Simulation summary

At the r2SCAN level, triclinic ZnInGaTeSe₃ (P1) shows a NLO coefficient d_powder of 40.1 pm/V, a maximum SHG coefficient d for parallel pump and harmonic polarizations of 62.4 pm/V and a Miller's delta of 0.163 pm/V. At the r2SCAN level, triclinic Sn(PF₆)F (P1) shows a NLO coefficient d_powder of 0.22 pm/V, a maximum SHG coefficient d for parallel pump and harmonic polarizations of 0.41 pm/V and a Miller's delta of 0.064 pm/V. At the r2SCAN level, monoclinic CuGa₅S₈ (C2) shows a NLO coefficient d_powder of 14.3 pm/V, a maximum SHG coefficient d for parallel pump and harmonic polarizations of 20.7 pm/V and a Miller's delta of 0.104 pm/V. According to r2SCAN, tetragonal Nb₂Co₂InSb (I-42d) has a NLO coefficient d_powder of 74.4 pm/V, a maximum SHG coefficient d for parallel pump and harmonic polarizations of 102 pm/V and a Miller's delta of 0.007 pm/V. According to r2SCAN, trigonal Cs₂TeO₃ (P321) has a NLO coefficient d_powder of 1.12 pm/V, a maximum SHG coefficient d for parallel pump and harmonic polarizations of 1.63 pm/V and a Miller's delta of 0.169 pm/V. At the r2SCAN level, chalcopyrite BeSiN2 (I-42d) shows a NLO coefficient d_powder of 1.31 pm/V, a maximum SHG coefficient d for parallel pump and harmonic polarizations of 1.80 pm/V and a Miller's delta of 0.037 pm/V. At the r2SCAN level, half-Heusler FeZrTe shows a NLO coefficient d_powder of 38.6 pm/V, a maximum SHG coefficient d for parallel pump and harmonic polarizations of 52.7 pm/V, a n of 4.314 and a Miller's delta of 0.007 pm/V. At the r2SCAN level, chalcopyrite NaPN₂ (I-42d) shows a NLO coefficient d_powder of 3.27 pm/V, a maximum SHG coefficient d for parallel pump and harmonic polarizations of 4.46 pm/V and a Miller's delta of 0.152 pm/V.